Computed values

Compound, Symmetry, Functional, Compression modulus [GPa]
Ba2MgAg4Zn3, P-4m2, DFT (r2SCAN), 47
Rh4Hf3Si4, "Immm, No. 71", DFT (r2SCAN), 206
Sr2CuO2Cl, R-3m, DFT (r2SCAN), 56
V7Ge, "I4/mmm, No. 139", DFT (r2SCAN), 160
SnPdSc, "P-62c, No. 190", DFT (r2SCAN), 114
Sn2AuPd, "P-3m1, No. 164", DFT (r2SCAN), 103
CeIrSi, P213, DFT (r2SCAN), 113
SnMn4Nb, "F-43m, No. 216", DFT (r2SCAN), 88
Ru2GeAs, Pmc21, DFT (r2SCAN), 201
PtScLa, "P4/nmm, No. 129", DFT (r2SCAN), 79
La2Ag, I4/mmm, DFT (r2SCAN), 37
Sn4SrTe5, "Immm, No. 71", r2SCAN+rVV10, 44
In4Au2La3, "C2/m, No. 12", DFT (r2SCAN), 66
Li2CuP, P63/mmc, DFT (r2SCAN), 64
KNiAu3(CN)6, P312, DFT (r2SCAN), 37
ScAgCaTe3, "P21/m, No. 11", r2SCAN+rVV10, 44
Sn4RhNi, "P4/mmm, No. 123", DFT (r2SCAN), 103
Ba2SrCaO4, P2/m, DFT (r2SCAN), 86
NaSr3BiO6, R-3c, DFT (r2SCAN), 87
AlFe8Nb2Ta, "P3m1, No. 156", DFT (r2SCAN), 167
IrCoBaAs2, "I-4m2, No. 119", DFT (r2SCAN), 75
Sn2InCa4, "R-3m, No. 166", DFT (r2SCAN), 35
Al2Pd9Y, "P4/mmm, No. 123", DFT (r2SCAN), 163
Hf10Ga6C, P-31m, DFT (r2SCAN), 134
ScTa6C3S6, C2/m, DFT (r2SCAN), 126
Ga4CuPtSr2, "Amm2, No. 38", DFT (r2SCAN), 60
Ga3Co4Sc, "P4/mmm, No. 123", DFT (r2SCAN), 149
InZn3Sc2, "Fmmm, No. 69", DFT (r2SCAN), 82
Au2PdZr, "Pmmn, No. 59", DFT (r2SCAN), 164
Sn3Ir4La2Ge, "P-4m2, No. 115", DFT (r2SCAN), 141
Sc2Te3, R-3m, r2SCAN+rVV10, 30
C9H8CuN4O3, P-1, r2SCAN+rVV10, 16